First-principles data

1. tetragonal GaPbSb in I4mm, no. 107: r2SCAN, intrinsic part, bands filled at 300 K r2SCAN spin Hall conductivity with spin polarization parallel to the spin current 204 ħ/e S/cm, r2SCAN SHC 1 ħ/e S/cm
2. tetragonal Se4Ta5 in I4/m, no. 87: r2SCAN, intrinsic part, bands filled at 300 K r2SCAN spin Hall conductivity with spin polarization parallel to the spin current 86 ħ/e S/cm, r2SCAN SHC -252 ħ/e S/cm
3. Ni2TaAl in Fm-3m: r2SCAN, intrinsic part, bands filled at 300 K r2SCAN spin Hall conductivity with spin polarization parallel to the spin current 0 ħ/e S/cm, r2SCAN SHC -167 ħ/e S/cm
4. rhombohedral Al3NiZr2 in R-3m, no. 166: r2SCAN, intrinsic part, bands filled at 300 K (remark: without its moments) r2SCAN spin Hall conductivity with spin polarization parallel to the spin current 112 ħ/e S/cm, r2SCAN SHC 17 ħ/e S/cm
5. orthorhombic As2MgSn2 in Cmc2_1, no. 36: r2SCAN, intrinsic part, bands filled at 300 K r2SCAN spin Hall conductivity with spin polarization parallel to the spin current 0 ħ/e S/cm, r2SCAN SHC 5 ħ/e S/cm
6. hexagonal AsPtY in P6_3/mmc, no. 194: r2SCAN, intrinsic part, bands filled at 300 K r2SCAN spin Hall conductivity with spin polarization parallel to the spin current 16 ħ/e S/cm, r2SCAN SHC 113 ħ/e S/cm
7. Ta3Al2C in P4132: r2SCAN, intrinsic part, bands filled at 300 K r2SCAN spin Hall conductivity with spin polarization parallel to the spin current 0 ħ/e S/cm, r2SCAN SHC -330 ħ/e S/cm
8. tetragonal Ca3Pt4Y in I4/mmm, no. 139: r2SCAN, intrinsic part, bands filled at 300 K r2SCAN spin Hall conductivity with spin polarization parallel to the spin current 14 ħ/e S/cm, r2SCAN SHC 401 ħ/e S/cm
9. WNiB2 in Pnma: r2SCAN, intrinsic part, bands filled at 300 K r2SCAN spin Hall conductivity with spin polarization parallel to the spin current 59 ħ/e S/cm, r2SCAN SHC -691 ħ/e S/cm
10. Li3Zn in I4/mmm: r2SCAN, intrinsic part, bands filled at 300 K r2SCAN spin Hall conductivity with spin polarization parallel to the spin current 5 ħ/e S/cm, r2SCAN SHC 63 ħ/e S/cm